DFT results

transition-state theory on RPBE with r²SCAN+rVV10's prefactor predicts that one Ni adatom at the triangular-microfaceted B step of the Au(111) surface (remark: the same calculation in r2SCAN+rVV10 missed its lab check on barriers; the adatom is metastable, as it's lower once it enters or rearranges the surface; the prefactor is assumed, and may be tenfold off) has a frequency per pathway of exchange descent at the step edge at 25 °C of 1.3e+10 s⁻¹ and a frequency per pathway of exchange descent at the step edge at 100 °C of 3.4e+10 s⁻¹.